First-principles data

CoSi$_{2}$ (cobalt disilicide) (space group Fm-3m), point defect Sb$_\text{Si}$; GGA-PBEsol (remark: not checked against measurements); relative formation energy of Sb (most stable site = 0) under extreme Co-rich conditions, at which a native defect forms at no energy cost 0.00 eV; relative formation energy of Sb (most stable site = 0) under extreme Si-rich conditions, at which a native defect forms at no energy cost 0.00 eV; defect formation energy relative to the lowest-energy Sb site, with chemical potentials halfway between their extremes 0.00 eV
RuAl (ruthenium monoaluminide) (space group Pm-3m), point defect Sb$_\text{Al}$; GGA-PBEsol (remark: not checked against measurements); relative formation energy of Sb (most stable site = 0) under extreme Ru-rich conditions, at which a native defect forms at no energy cost 0.00 eV; relative formation energy of Sb (most stable site = 0) under extreme Al-rich conditions, at which a native defect forms at no energy cost 0.00 eV; defect formation energy relative to the lowest-energy Sb site, with chemical potentials halfway between their extremes 0.00 eV